{"compound": "monoclinic HfO2", "space_group": "P21/c", "system": "Sr on Hf's site, charge -1, spin 1/2, about C1 symmetry, nucleus: Hf with 7 O at 2.03 to 2.28 Å, 3.89 Å from the atom with the most spin", "method": "DD-PBE0 on HSE06 geometries", "remark": "this charge is never the stable one; the isotropic part lacks core polarization", "isotropic hyperfine coupling constant of ¹⁷⁷Hf [MHz]": 7.28, "¹⁷⁷Hf anisotropic hyperfine parameter b (A∥ = a + 2b) [MHz]": 3.34}